Q: What does PBE+D3(BJ) give for As at the Te position (next to 1 Mo and 2 W) in W3MoSe4Te4 (Pmm2) (1 in 8)?
A: The substitution energy is 0.69 eV.

Task: estimate the rev-vdW-DF2 result for the (110) surface of TiWRh2 (P4/mmm) (9.8 Å film) (remark: doubtful: it includes the strain energy of another functional's geometry).
Answer: surface formation energy 2.84 J m⁻²

Q: What does PBEsol give for Sb substituting for Si (6-fold site) in NbReSi (P31m) (1 in 9)?
A: The DOS near E_F (about ±0.4 eV) is 0.505 states/eV per atom.

Q: What does WC give for the (111) surface of Ni (Fm-3m) (10.0 Å film)?
A: The DOS near E_F (about ±0.2 eV) is 1.702 states/eV per atom, the spin polarization near the Fermi level is -80.02 % and the maximum local spin moment is 0.683 μ_B.

Q: What does PBEsol give for a neutral Mg monovacancy (next to 4 Te) in Mg3SeTe2 (I-4m2) (30-atom cell)?
A: The computed largest energy gap near the Fermi level is 1.634 eV and the computed ε(lowest unoccupied) − ε(highest occupied) is 0.181 eV.

Q: What does PBEsol give for AlIn3N4 (P-43m)?
A: The K_0 is 151 GPa.

Task: estimate the PBEsol result for a neutral Co-on-Sb antisite in TiCoSb (R3m) (under -2% of biaxial strain in the (111) plane (on the ordered crystal's own axes), 24-atom cell) (remark: doubtful: the moment doesn't fit the electron count, so bands are partly filled on this k-mesh).
Answer: cell spin magnetic moment 1.482 μ_B and maximum local spin moment 1.340 μ_B

Task: estimate the PBEsol result for a neutral native F interstitial in KAlF4 (P4/mbm) (24-atom cell).
Answer: largest host-atom relaxation distance 0.753 Å